Computed values

1. La₂Ag₂Al₃ (C2/m): r²SCAN+rVV10 DOS near EF (about ±0.4 eV) 0.584 states/eV per atom
2. ZrS (zirconium monosulfide) (P4/nmm): r²SCAN+SOC DOS near EF (about ±0.4 eV) 0.594 states/eV per atom
3. Co₂Ni₂PdPt₅Cu₆ (P1): r²SCAN DOS near EF (about ±0.4 eV) 0.755 states/eV per atom, spin polarisation near the Fermi level -38.61 %, maximum local spin moment 2.114 μB, ΔE_mix vs. P1 Co₂Ni₃Pt₅Cu₆ and P1 Co₂Pd₃Pt₅Cu₆ 14.75 meV atom⁻¹
4. TaIrGe (Pnma): PBEsol DOS near EF (about ±0.4 eV) 0.370 states/eV per atom
5. Ru₅PdGa₆ (C2/m): HSE06 DOS near EF (about ±0.4 eV) 0.311 states/eV per atom
6. Hf₄Ni₃P₈ (P-4m2), substitutional Zr impurity at the Hf site (Zr(Hf)) (10-fold site), with 25% zirconium: r²SCAN+SOC DOS near EF (about ±0.4 eV) 0.391 states/eV per atom
7. Ru₃Rh₄Co₇ (P3m1), substitutional Mn impurity at the Co site (Mn(Co)) (site 1 of 7), with 14.3% manganese: HSE06 DOS near EF (about ±0.4 eV) 0.531 states/eV per atom, spin polarisation near the Fermi level 2.15 %, total spin magnetic moment of the cell 19.21 μB, maximum local spin moment 3.636 μB
8. TaRuCu2 (I4/mmm), Co substituting for Ru, 1 in 9: r²SCAN DOS near EF (about ±0.4 eV) 0.366 states/eV per atom